Simulation summary

When the (11-20) surface of CaLa2ZrO6 (R-3) (11.9 Å film) is calculated with HSE, the E_vac − E_CBM is 1.41 eV.
When an Y₅Pd₄In(101) slab (P4/mmm) (slab thickness = 10.3 Å) is calculated with rev-vdW-DF2, the N(E) within ~0.2 eV of E_F is 0.644 states/eV per atom.
When boron incorporated on the nitrogen sublattice (B_{N}) (next to 3 Hf and 3 Nb) in HfTiNbN₃ (P3m1) (site fraction 1/27) is calculated with r²SCAN+rVV10 (remark: doubtful: the result may have an error that comes from the set-up or the analysis), the N(E) within ~0.4 eV of E_F is 0.353 states/eV per atom.
We ran GGA-PBEsol on HfPd₂Si₂ (I4/mmm) and found that its ΔH_f is -0.77 eV/atom.
We ran GGA-PBEsol on a (111) surface slab of Ag₃ZnIn₈ (thickness ≈ 11 Å, Ga substituted for the outermost In) and found that its N(E) within ~0.2 eV of E_F is 0.414 states/eV per atom.
When a La₂SnO₅(100) slab (Pbam) (slab thickness = 9.8 Å) is calculated with optB86b-vdW (remark: doubtful: it includes the strain energy of another functional's geometry), the γ_surf is 1.03 J m⁻².
We ran BLYP+D3(BJ) on Si substituting for P in In5P2As3 (C2) (1 in 6) (remark: doubtful: it includes the strain energy of another functional's geometry) and found that its substitution energy is 1.60 eV.
We ran PET-OMAD-S (machine-learned potential) on AgCu₉ (P4/mmm) and found that its bulk modulus B is 147 GPa.
When phosphorus incorporated on the arsenic sublattice (P_{As}) in Cu₃AsS₄ (P4̄3m) (site fraction 1/4) is calculated with HSE (remark: doubtful: it includes the strain energy of another functional's geometry), the substitution energy is -0.75 eV.
We ran r²SCAN on neutral antisite tin on the tellurium sublattice (Sn_{Te}) (next to 2 Pb and 4 Sn) in SrPb₂SnTe₄ (P4/mmm) (32-atom supercell, referenced to the pure elements) and found that its formation energy is 2.03 eV.
When Ta substituting for Zr (next to 12 Mn and 4 Zr) in Zr3Mn8Al (P3m1) (1 in 9) is calculated with PBEsol+DMFT, the largest screened d-shell local moment in the paramagnetic phase is 0.790 μ_B and the largest instantaneous d-shell moment m_inst is 2.178 μ_B.
When the (11-20) surface of BaSbAsO6 (P312) (10.3 Å film) is calculated with HSE, the γ_surf is 0.84 J m⁻².